The (10-11) face of TbPtIn in #189 was studied in r2SCAN, where its surface energy equals 1.27 J/m².
huntite-type NdGa3(BO3)4 was studied in r2SCAN, where its formation energy from the elements equals -2.58 eV per atom.
Lu2TiO5 in #40 was studied in r2SCAN, where its net magnetic moment μ equals 0.00 μB per atom.
The (001) surface of InTe5 in Cm was studied in r²SCAN+rVV10, where its surface energy equals 0.33 J/m².
Zr4In2N in #141 was studied in r²SCAN, with independent particles, where its k (film, λ = 193 nm) equals 2.38 and its index of refraction of the film at 193 nm equals 1.59.
Within r2SCAN, HgTi3N2 in P63/mmc is found to have a formation energy from the elements of -1.41 eV per atom.
Sc2MgO in #194 (spin-orbit: if heavy) was studied in r²SCAN with the coupling to phonons, where its γ (r2SCAN, with SOC correction if any) equals 7.30 mJ/(mol K²).
Within Meep, on r²SCAN, Ca3UN4 in #139 (gap: own, wavelength: 532, pitch: 239, height: 266) is found to have a metalens zone efficiency at 532 nm of 10.8 %.
Ca3La in #129 was studied in r2SCAN, where its volume equals 41.8 Å^3/atom.
Within r2SCAN, the (011) face of Sc2BiTe in #57 is found to have a work function φ of 3.55 eV.
Within Meep, on r²SCAN, Np2NiIr3 in #166 is found to have a dense L/S contrast of the mask of 93.4 % and a mask-induced best-focus difference between two pitches of 9.5 nm.
Within r²SCAN+DMFT at 600 K with a fixed double counting, MnPdSb6 in C2/m is found to have a change in resistivity ρ on lowering the assumed scattering rate from Γ to Γ/10 of 8 %, a paramagnetic-state power factor at 600 K from dynamical mean-field theory of 0.5 μW/(cm K²) and a paramagnetic DMFT electronic thermal conductivity at 600 K of 6.8 W/(m·K).
Within r2SCAN, Mg2Ir2Ge in #15 is found to have a spin polarization of the current (negative for minority spin) of 0.00 %, a smallest principal plasma frequency of 1.26 eV, a highest Drude plasma frequency along any direction of 2.11 eV, an electron mean free path–resistivity product λρ_0 of 72.9 10⁻¹⁶ Ω m², a minimum ρλ over the transport axes of 45.8 10⁻¹⁶ Ω m² and a ρλ along the worst axis of 119.0 10⁻¹⁶ Ω m².
The (114) face of Zr4AgIn3 in #139 was studied in r2SCAN, where its work function φ equals 4.15 eV.
Within HSE06, In7AlAs8 in F-43m is found to have a smallest vertical energy difference, up to 5 eV, between the electron band and the next band near the conduction band edge in HSE06 of 0.88 eV.
Within vdW-DF-cx, C14 Laves phase Li2Ca is found to have a computed band gap of 0.00 eV.
Cr8Re in #139 was studied in r2SCAN, where its energy width of the hyperbolic regime equals 0.00 eV, its C*_ab equals 1, its L* value equals 80, its a* (+ red, − green) equals 0.00, its b* (yellowness/blueness) equals -1 and its minimum plasma energy over polarizations equals 1.48 eV.
Within r²SCAN+rVV10, IrSb2 in #14 is found to have an incompressibility of 134 GPa.
Ga4SnSb2Se in #82 (temperature: 600, bands: hse06, doping: 19) was studied in Boltzmann transport in two models of scattering (r²SCAN's bands fitted to HSE06's, with spin-orbit coupling), where its two-signed S(600 K) equals -190 μV/K.
MgGa2S4 in #166 (bands: hse06, direction: fastest, kelvin: 300, field: 100, length: 50, height: 0.25) was studied in ensemble Monte Carlo (on r²SCAN's valleys corrected by HSE06, with an input set by hand) (remark: with an input chosen by hand), where its electron peak velocity v_peak equals 1.436 10⁷ cm/s, its field strength at which the electron drift velocity rises to 90% of its maximum equals 56 kV/cm, its drop in electron drift velocity from its peak to its value at twice the peak field equals 15 %, its electron drift velocity v_d at E = 100 kV/cm equals 1.39 10⁷ cm/s, its ensemble-averaged electron energy at a field strength of 100 kV/cm equals 0.205 eV and its electron ⟨v⟩ over the first 50 nm travelled at F = 100 kV/cm equals 1.68 10⁷ cm/s.
Within AMSET without the carriers' screening of phonons (r²SCAN's bands fitted to HSE06's, with spin-orbit coupling), ZnGaAlO4 in #74 is found to have a Fröhlich scattering fraction for electrons in the impurity-free crystal at 600 K of 98 %, a ratio of the maximum n-type power factor along the best axis to the worst-axis power factor at the same carrier concentration (AMSET, 600 K) of 1.0, an n-type PF_max at 600 K (AMSET, best axis) of 1.9 μW/(cm K²), an electrical conductivity at an electron concentration of 10¹⁹ cm⁻³ and 600 K (AMSET) of 41 S/cm and an AMSET-calculated mobility at 600 K for an electron concentration of 10¹⁹ cm⁻³ of 26 cm²/Vs.
TmZnAsO in #129 was studied in r2SCAN, where its incompressibility equals 88 GPa.
tetragonal AgGaS2 (carriers: electrons) was studied in HSE06, where its smallest vertical energy difference, up to 5 eV, between the electron band and the next band near the conduction band edge in HSE06 equals 1.38 eV.
Within r2SCAN, the (101) face of CsSrSiO3(OH) in #4 is found to have a surface energy of 0.54 J/m².